Computed values

Compound; Space group; System; Method; Result
MnCoC₂O₆; R-3; -; PET-OMat-S (machine-learned potential); "G_VRH 50.22 GPa; isotropic Young's modulus in the Voigt–Reuss–Hill (VRH) scheme 129.7 GPa; elastic constant C11 214.1 GPa; elastic constant C12 79.76 GPa; elastic constant C13 65.29 GPa; elastic constant C33 123.7 GPa"
W3AlC2; P63/mmc; -; PET-OMat-S (machine-learned potential); "G_VRH 101.8 GPa; isotropic Young's modulus in the Voigt–Reuss–Hill (VRH) scheme 266.4 GPa; elastic constant C11 356.2 GPa; elastic constant C12 140.0 GPa; elastic constant C13 190.7 GPa; elastic constant C33 326.2 GPa"
SnGe; F-43m; -; WC; "G_VRH 30.14 GPa; isotropic Young's modulus in the Voigt–Reuss–Hill (VRH) scheme 75.86 GPa; energy difference ΔE with respect to the P-3m1 phase -96.25 meV/atom; Poisson's ratio (Hill) 0.258; Vickers hardness HV from an empirical formula 4.552 GPa; longitudinal acoustic velocity (polycrystalline average) 4.123 km s⁻¹"
InGa₃N₃As; P3m1; -; GFN1-xTB (tight binding); "G_VRH 31.75 GPa; isotropic Young's modulus in the Voigt–Reuss–Hill (VRH) scheme 83.91 GPa; elastic constant C11 121.2 GPa; elastic constant C12 52.50 GPa; elastic constant C13 52.83 GPa; elastic constant C33 149.6 GPa"
ScAlB₂N₄; P1; P1 order with 67% unlike pairs; MACE-MPA-0 (machine-learned potential); "G_VRH 49.34 GPa; isotropic Young's modulus in the Voigt–Reuss–Hill (VRH) scheme 131.3 GPa; largest normal-mode wavenumber at the simulation cell's Brillouin-zone center 1180 cm^-1; Poisson's ratio (Hill) 0.330; longitudinal acoustic velocity (polycrystalline average) 8.336 km s⁻¹; transverse acoustic velocity vT in polycrystalline form 4.197 km s⁻¹"
Hf₃Si₅C₄Ge₄; Pm; -; PET-OMAD-S (machine-learned potential); "G_VRH 48.75 GPa; isotropic Young's modulus in the Voigt–Reuss–Hill (VRH) scheme 128.8 GPa"
Co₂NiIn₃; P-3m1; -; PET-OMat-S (machine-learned potential); "G_VRH 40.26 GPa; isotropic Young's modulus in the Voigt–Reuss–Hill (VRH) scheme 108.3 GPa; elastic constant C11 188.7 GPa; elastic constant C12 87.50 GPa; elastic constant C13 71.96 GPa; elastic constant C33 205.9 GPa"
Na₃AsS₃ (trisodium trithioarsenite); R3c; -; PET-MAD-S 1.6 (machine-learned potential); "G_VRH 13.79 GPa; isotropic Young's modulus in the Voigt–Reuss–Hill (VRH) scheme 34.95 GPa; elastic constant C11 51.86 GPa; elastic constant C12 23.11 GPa; elastic constant C13 14.97 GPa; elastic constant C33 28.60 GPa"